Computed values

| crystal | symmetry | system | theory | remark | result | experimental value |
|---|---|---|---|---|---|---|
| Al1 As5 B2 Ga2 | Cm | -1% (010) biaxial strain | HSE | - | calculated Eg^dir 1.224 eV | - |
| C1 Fe2 | I4/mcm | under 12 GPa pressure | GGA-PBEsol | - | total magnetic moment per atom 1.0 μB per atom | C1 Fe2 (ε) at ambient pressure: saturation moment per atom = 1.15 μB |
| Fe5 S8 V1 | Pm | -0.8% (001) biaxial strain | r²SCAN | - | unit-cell parameter a 8.644 Å; cell length b 3.192 Å; c-axis length 8.817 Å; density 4.530 g cm⁻³; average nearest-neighbour interatomic distance 2.196 Å; minimum first-shell distance around S 2.123 Å | - |
| Ag2 I4 Zn1 | Aem2 | - | GFN1-xTB (tight binding) | - | me* 0.44 m₀ | - |
| Cd3Hg2ZnTe6 | P3m1 | +2.4% biaxial strain in the (0001) plane, other dimensions held | HSE | doubtful: two programs disagree under PBEsol | E(ε) − E(0) 10.27 meV atom⁻¹ | - |
| As1 Bi1 P4 Sc6 | C2/m | - | GGA-PBEsol | - | E_form -1.3 eV/atom | - |
| As1 Ta1 | Cmcm | - | SevenNet-0 (machine-learned potential) | - | arithmetic mean of the Voigt and Reuss shear moduli 52.72 GPa; Young's modulus E in the Hill approximation 144.3 GPa; isotropic Poisson ratio (VRH) 0.369; longitudinal wave velocity of the polycrystalline aggregate 4.545 km/s; transverse sound velocity vt of the polycrystalline aggregate 2.072 km/s; Debye temperature derived from elastic moduli 268.9 K | - |
| Hf3Ni | Cmcm | - | HSE | - | calculated energy band gap 0.0 eV | - |
| PbTiGeO5 | C2/c | at 4 GPa | GGA-PBEsol | - | V/N 13 Å³/atom | - |
| Pt3 Ru1 Si4 Zr2 | P-4m2 | under 15 GPa pressure | GGA-PBEsol | - | electronic density of states near the Fermi level (within about 0.2 eV) 0.326 states/eV per atom | - |
| Au1 La1 O3 | Pm-3m | - | r²SCAN | - | density 9.030 g cm⁻³; average nearest-neighbour interatomic distance 2.238 Å; unit-cell parameter a 4.133 Å; average Au-site bond length (6 nearest neighbors) 2.066 Å | - |
| Ag1 Au1 Zr6 | Pm-3 | at the lattice parameters of Ti6AgAu | GGA-PBEsol | - | electronic density of states near the Fermi level (within about 0.2 eV) 1.045 states/eV per atom | - |